formula  symmetry  case  method  remark  result
Re3Se7Br7  P31c  As on Se's site  r²SCAN+rVV10, against HSE06's band edges  -  defect's deepest level, from the nearer band edge 0.73 eV; defect's donor level, below the conduction-band bottom 1.83 eV; defect's acceptor level, above the valence-band top 0.73 eV; defect's classical barrier to capture 1.81 eV; peak energy of the acceptor's emission 1.19 eV
CuAu-ordered InGaP2  -  substitutional Zn on the Ga site  r²SCAN, against HSE06's band edges  -  defect's deepest level, from the nearer band edge 0.05 eV; Zn's acceptor level above the valence-band top 0.05 eV
KBa2As5  Cmc21, no. 36  H interstitial defect  r²SCAN+rVV10, against HSE06's band edges  -  defect's deepest level, from the nearer band edge 0.25 eV; defect's donor level, below the conduction-band bottom 0.49 eV; defect's acceptor level, above the valence-band top 0.25 eV; formation energy of interstitial H⁺ at the valence-band top 1.09 eV
Sr3MoO6  R-3, no. 148  substitutional Zr on the Mo site  r²SCAN, against HSE06's band edges  -  defect's deepest level, from the nearer band edge 1.80 eV
C  Fd-3m, no. 227  substitutional B  r²SCAN, against HSE06's band edges  -  defect's deepest level, from the nearer band edge 0.28 eV; defect's acceptor level, above the valence-band top 0.28 eV
Be2Sn2AsP3  C2, no. 5  substitutional Li on the Be site  a hydrogen-like model (on r²SCAN's band mass)  a hydrogen-like estimate  defect's deepest level, from the nearer band edge 0.03 eV; dopant acceptor level above the valence-band top 0.03 eV
pre-perovskite PbTiO3  -  substitutional Al on the Ti site  r²SCAN, against HSE06's band edges  -  defect's deepest level, from the nearer band edge 0.79 eV; defect's acceptor level, above the valence-band top 0.79 eV
Bi3SbTe6  P21/m, no. 11  Al interstitial defect  r²SCAN+rVV10, against HSE06's band edges  -  defect's deepest level, from the nearer band edge 0.07 eV
Ga2BiP  I-42d, no. 122  H interstitial defect  r²SCAN+rVV10, against HSE06's band edges  -  defect's deepest level, from the nearer band edge 0.25 eV; defect's donor level, below the conduction-band bottom 0.25 eV; defect's acceptor level, above the valence-band top 0.30 eV; formation energy of interstitial H⁺ at the valence-band top 1.53 eV
HgCd2O3  R-3m, no. 166  substitutional Au on the Hg site  r²SCAN, against HSE06's band edges  -  defect's deepest level, from the nearer band edge 0.30 eV
B3 MgTe  -  H interstitial defect  r²SCAN+rVV10, against HSE06's band edges  -  defect's deepest level, from the nearer band edge 1.43 eV; defect's donor level, below the conduction-band bottom 1.90 eV; defect's acceptor level, above the valence-band top 1.43 eV; formation energy of interstitial H⁺ at the valence-band top 0.70 eV
Zr5Ti7O24  Pc, no. 7  B interstitial defect  r²SCAN, against HSE06's band edges  -  defect's deepest level, from the nearer band edge 1.09 eV
Cd3BeO4  Pmn21, no. 31  substitutional C on the O site  r²SCAN, against HSE06's band edges  -  defect's deepest level, from the nearer band edge 0.60 eV
CuAu-ordered InGaSb2  P-4m2, no. 115  substitutional Zn on the Ga site  a hydrogen-like model (on r²SCAN+rVV10's band mass)  a hydrogen-like estimate  defect's deepest level, from the nearer band edge 0.02 eV; Zn's acceptor level above the valence-band top 0.02 eV
matlockite (PbClF)  P4/nmm  interstitial H  r²SCAN+rVV10, against HSE06's band edges  -  defect's deepest level, from the nearer band edge 1.15 eV; defect's donor level, below the conduction-band bottom 1.15 eV; defect's acceptor level, above the valence-band top 3.37 eV; formation energy of interstitial H⁺ at the valence-band top -1.05 eV
CaBi2O6  P-31m, no. 162  Ni interstitial defect  r²SCAN, against HSE06's band edges  -  defect's deepest level, from the nearer band edge 1.02 eV
CdZnGe2P4  I-4, no. 82  substitutional Ga on the Ge site  a hydrogen-like model (on r²SCAN's band mass)  a hydrogen-like estimate  defect's deepest level, from the nearer band edge 0.03 eV; defect's acceptor level, above the valence-band top 0.03 eV
TeSe  P1, no. 1  Ga interstitial defect  r²SCAN+rVV10, against HSE06's band edges  -  defect's deepest level, from the nearer band edge 0.32 eV
Na3GaSe3  P21/c, no. 14  substitutional As on the Se site  r²SCAN+rVV10, against HSE06's band edges  -  defect's deepest level, from the nearer band edge 1.49 eV; defect's donor level, below the conduction-band bottom 2.51 eV; dopant acceptor level above the valence-band top 1.49 eV
Sn3GeO8  Immm, no. 71  Cu interstitial defect  r²SCAN, against HSE06's band edges  -  defect's deepest level, from the nearer band edge 0.59 eV
wurtzite GaN  -  substitutional Li on the Ga site  r²SCAN, against HSE06's band edges  -  defect's deepest level, from the nearer band edge 1.32 eV
Te7O6F30  R-3, no. 148  substitutional Sb on the Te site  r²SCAN+rVV10, against HSE06's band edges  -  defect's deepest level, from the nearer band edge 2.26 eV; defect's acceptor level, above the valence-band top 2.51 eV; defect's classical barrier to capture 0.09 eV; peak energy of the acceptor's emission 0.75 eV
In3GaO6  R-3, no. 148  P interstitial defect  r²SCAN, against HSE06's band edges  -  defect's deepest level, from the nearer band edge 1.31 eV
9R-BaSiO3  -  substitutional Zn on the Si site  r²SCAN, against HSE06's band edges  -  defect's deepest level, from the nearer band edge 1.36 eV